[LC-ωPBE-D3(BJ)/SMD//B3LYP-D4 with no outer waters] aqueous conversion of [Ce(C6H5O7)(OH)(H2O)4] (square antiprismatic, singlet, ligand bound by 1 alcohol O and 2 carboxyl O, protonated at carboxyl O) to [Ce(C6H5O7)(OH)(H2O)3] (capped octahedral, singlet, ligand bound by 1 alcohol O and 2 carboxyl O, protonated at carboxyl O), balanced by liquid water; ligand, in any protonation state: citrate (remark: not checked against measurements): standard Gibbs energy difference (products − reactants) at 25 °C = -4.5 kJ mol⁻¹
[PBE0-D3(BJ)/SMD//B3LYP-D4 with no outer waters] aqueous conversion of [Ce(C5H7NO4)(H2O)5]⁺ (square antiprismatic, doublet, ligand bound by 1 amine N and 2 carboxyl O) to [Ce(C5H7NO4)(H2O)6]⁺ (tricapped trigonal prismatic, doublet, ligand bound by 1 amine N and 2 carboxyl O), balanced by liquid water; ligand, in any protonation state: L-glutamate (remark: not checked against measurements): standard Gibbs energy difference (products − reactants) at 25 °C = 10.2 kJ mol⁻¹
[LC-ωPBE-D3(BJ)/SMD//B3LYP-D4 with no outer waters] aqueous conversion of [Sr(C2H7O7P2)(H2O)7]⁺ (capped square antiprismatic, singlet, ligand bound by 2 phosphoryl O, protonated at alcohol O and phosphoryl O ×3) to [Sr(C2H7O7P2)(H2O)4]⁺ (pentagonal bipyramidal, singlet, ligand bound by 1 alcohol OH and 2 phosphoryl O, protonated at coordinated alcohol O and phosphoryl O ×3), balanced by liquid water; ligand, in any protonation state: 1-hydroxyethane-1,1-diphosphonate (remark: not checked against measurements): standard Gibbs energy difference (products − reactants) at 25 °C = -28.6 kJ mol⁻¹
[r2SCAN-D4/SMD//B3LYP-D4 with no outer waters] aqueous conversion of [Pt(C2H6NO)(OH)3(H2O)] (octahedral, singlet, ligand bound by 1 alcohol O and 1 amine N) to [Pt(C2H7NO)(OH)4(H2O)] (octahedral, singlet, ligand bound by 1 amine N, protonated at alcohol O), balanced by liquid water; ligand, in any protonation state: ethanolamine (remark: not checked against measurements): standard Gibbs energy difference (products − reactants) at 25 °C = 6.1 kJ mol⁻¹
[r2SCAN-D4/SMD//B3LYP-D4 with no outer waters] the aqueous conversion of [VF(OH)2(H2O)3] (octahedral, triplet) to [VF(OH)2(H2O)2] (trigonal bipyramidal, triplet), balanced by liquid water (remark: not checked against measurements): standard Gibbs energy difference (products − reactants) at 25 °C = -5.7 kJ mol⁻¹
[ωB97M-V/SMD//B3LYP-D4 with 12 explicit outer waters and a learned potential's vibrations] aqueous conversion of [Sr(C4H4O6)(H2O)6] (square antiprismatic, singlet, ligand bound by 2 carboxyl O, protonated at alcohol O ×2) to [Sr(C4H4O6)(H2O)6] (dodecahedral, singlet, ligand bound by 2 carboxyl O, protonated at alcohol O ×2), ligand, in any protonation state: L-tartrate (remark: not checked against measurements; unsure by about 10 kJ/mol): standard Gibbs energy difference (products − reactants) at 25 °C = 8.0 kJ mol⁻¹
[ωB97M-V/SMD//B3LYP-D4 with no outer waters] aqueous conversion of [In(C6H6O7)(H2O)4]⁺ (pentagonal bipyramidal, singlet, ligand bound by 1 alcohol OH and 2 carboxyl O, protonated at carboxyl O and coordinated alcohol O) to [In(C6H6O7)(H2O)4]⁺ (octahedral, singlet, ligand bound by 1 alcohol O and 1 carboxyl O, protonated at carboxyl O ×2), ligand, in any protonation state: citrate (remark: not checked against measurements): standard Gibbs energy difference (products − reactants) at 25 °C = -10.2 kJ mol⁻¹
[r2SCAN-D4/SMD//B3LYP-D4 with no outer waters] the aqueous conversion of [Cu(H2O2)(O2)(H2O)4]⁺ (octahedral, triplet, ligand bound by 1 O and 1 OH, protonated at O and coordinated O) to [Cu(H2O2)(O2)(H2O)3]⁺ (square pyramidal, triplet, ligand bound by 1 O and 1 OH, protonated at O and coordinated O), balanced by liquid water; ligand, in any protonation state: peroxide (remark: not checked against measurements; a ligand is largely a radical, so the oxidation state is only formal): standard Gibbs energy difference (products − reactants) at 25 °C = 3.6 kJ mol⁻¹
[LC-ωPBE-D3(BJ)/SMD//B3LYP-D4 with no outer waters] aqueous conversion of [Ce(C2H3O2)2(OH)(H2O)3] (distorted dodecahedral, doublet, ligand bound by 4 carboxyl O) to [Ce(C2H3O2)2(OH)(H2O)3] (pentagonal bipyramidal, doublet, ligand bound by 3 carboxyl O), ligand, in any protonation state: acetate (remark: not checked against measurements): standard Gibbs energy difference (products − reactants) at 25 °C = 3.1 kJ mol⁻¹
[ωB97M-V/SMD//B3LYP-D4 with 12 explicit outer waters and a learned potential's vibrations] the aqueous conversion of [Co(C3H4N2)(OH)(H2O)4]²⁺ (octahedral, singlet, ligand bound by 1 ring N, protonated at ring N) to [Co(C3H3N2)(H2O)5]²⁺ (octahedral, quintet, ligand bound by 1 ring N), balanced by liquid water; ligand, in any protonation state: imidazole (remark: not checked against measurements; unsure by about 10 kJ/mol): standard Gibbs energy difference (products − reactants) at 25 °C = 16.0 kJ mol⁻¹
[LC-ωPBE-D3(BJ)/SMD//B3LYP-D4 with no outer waters] the aqueous conversion of [CuI2(H2O)3] (square pyramidal, doublet) to [CuI2(H2O)2] (square planar, doublet), balanced by liquid water (remark: not checked against measurements): standard Gibbs energy difference (products − reactants) at 25 °C = -1.9 kJ mol⁻¹
[PBE0-D3(BJ)/SMD//B3LYP-D4 with no outer waters] aqueous conversion of [Sn(C2H8N2)(C2H9N2)(OH)]²⁺ (distorted seesaw, singlet, ligand bound by 3 amine N, protonated at amine N) to [Sn(C2H8N2)2]²⁺ (seesaw, singlet, ligand bound by 4 amine N), balanced by liquid water; ligand, in any protonation state: ethylenediamine (remark: not checked against measurements): standard Gibbs energy difference (products − reactants) at 25 °C = -18.3 kJ mol⁻¹
[PBE0-D3(BJ)/SMD//B3LYP-D4 with no outer waters] aqueous conversion of [Sn(H3SiO4)(OH)4(H2O)]⁻ (octahedral, singlet, ligand bound by 1 O, protonated at O ×3) to [Sn(H3SiO4)(OH)4]⁻ (trigonal bipyramidal, singlet, ligand bound by 1 O, protonated at O ×3), balanced by liquid water; ligand, in any protonation state: silicate (remark: not checked against measurements): standard Gibbs energy difference (products − reactants) at 25 °C = 0.4 kJ mol⁻¹
[LC-ωPBE-D3(BJ)/SMD//B3LYP-D4 with no outer waters] aqueous conversion of [Hg(NO3)(OH)(H2O)2] (distorted seesaw, singlet, ligand bound by 1 O) to [Hg(NO3)(OH)] (linear, singlet, ligand bound by 1 O), balanced by liquid water; ligand, in any protonation state: nitrate (remark: not checked against measurements): standard Gibbs energy difference (products − reactants) at 25 °C = -15.8 kJ mol⁻¹
[LC-ωPBE-D3(BJ)/SMD//B3LYP-D4 with no outer waters] aqueous conversion of [Hg(C2H4NO2)2(H2O)2] (distorted octahedral, singlet, ligand bound by 2 amine N and 2 carboxyl O) to [Hg(C2H4NO2)2(H2O)] (seesaw, singlet, ligand bound by 2 amine N and 1 carboxyl O), balanced by liquid water; ligand, in any protonation state: glycinate (remark: not checked against measurements): standard Gibbs energy difference (products − reactants) at 25 °C = -3.9 kJ mol⁻¹
[ωB97M-V/SMD//B3LYP-D4 with no outer waters] aqueous conversion of [Sr(NH2OH)(OH)(H2O)6]⁺ (dodecahedral, singlet, ligand bound by 1 amine N, protonated at O on N) to [Sr(NH2O)(H2O)7]⁺ (dodecahedral, singlet, ligand bound by 1 O on N), balanced by liquid water; ligand, in any protonation state: hydroxylamine (remark: not checked against measurements): standard Gibbs energy difference (products − reactants) at 25 °C = 14.6 kJ mol⁻¹
[ωB97M-V/SMD//B3LYP-D4 with no outer waters] aqueous conversion of [Zr(C4H4O5)(OH)2(H2O)2] (distorted pentagonal bipyramidal, singlet, ligand bound by 1 alcohol OH and 2 carboxyl O, protonated at coordinated alcohol O) to [Zr(C4H5O5)(OH)3(H2O)] (octahedral, singlet, ligand bound by 1 alcohol OH and 1 carboxyl O, protonated at carboxyl O and coordinated alcohol O), balanced by liquid water; ligand, in any protonation state: L-malate (remark: not checked against measurements): standard Gibbs energy difference (products − reactants) at 25 °C = 8.8 kJ mol⁻¹
[ωB97M-V/SMD//B3LYP-D4 with 12 explicit outer waters and a learned potential's vibrations] the aqueous conversion of [Hf(C7H3NO4)(OH)2(H2O)2] (pentagonal bipyramidal, singlet, ligand bound by 2 carboxyl O and 1 ring N) to [Hf(C7H3NO4)(OH)2(H2O)3] (dodecahedral, singlet, ligand bound by 2 carboxyl O and 1 ring N), balanced by liquid water; ligand, in any protonation state: dipicolinate (remark: not checked against measurements; unsure by about 10 kJ/mol): standard Gibbs energy difference (products − reactants) at 25 °C = 25.0 kJ mol⁻¹
[LC-ωPBE-D3(BJ)/SMD//B3LYP-D4 with no outer waters] aqueous conversion of [GeF(OH)(H2O)2] (seesaw, singlet) to [GeF(OH)(H2O)] (trigonal pyramidal, singlet), balanced by liquid water (remark: not checked against measurements): standard Gibbs energy difference (products − reactants) at 25 °C = -18.9 kJ mol⁻¹
[r2SCAN-D4/SMD//B3LYP-D4 with no outer waters] the aqueous conversion of [La(C2H3O2)(OH)(H2O)7]⁺ (capped square antiprismatic, singlet, ligand bound by 1 carboxyl O) to [La(C2H3O2)(OH)(H2O)4]⁺ (pentagonal bipyramidal, singlet, ligand bound by 2 carboxyl O), balanced by liquid water; ligand, in any protonation state: acetate (remark: not checked against measurements): standard Gibbs energy difference (products − reactants) at 25 °C = -2.1 kJ mol⁻¹
[PBE0-D3(BJ)/SMD//B3LYP-D4 with no outer waters] aqueous conversion of [Ti(C2H8O7P2)(OH)2(H2O)2]²⁺ (octahedral, singlet, ligand bound by 2 phosphoryl O, protonated at alcohol O and phosphoryl O ×4) to [Ti(C2H7O7P2)(OH)(H2O)3]²⁺ (octahedral, singlet, ligand bound by 2 phosphoryl O, protonated at alcohol O and phosphoryl O ×3), balanced by liquid water; ligand, in any protonation state: 1-hydroxyethane-1,1-diphosphonate (remark: not checked against measurements): standard Gibbs energy difference (products − reactants) at 25 °C = -11.4 kJ mol⁻¹
[r2SCAN-D4/SMD//B3LYP-D4 with no outer waters] aqueous conversion of [Zr(C6H6NO6)(OH)(H2O)3] (dodecahedral, singlet, ligand bound by 1 amine N and 3 carboxyl O) to [Zr(C6H6NO6)(OH)(H2O)2] (capped octahedral, singlet, ligand bound by 1 amine N and 3 carboxyl O), balanced by liquid water; ligand, in any protonation state: nitrilotriacetate (remark: not checked against measurements): standard Gibbs energy difference (products − reactants) at 25 °C = 1.6 kJ mol⁻¹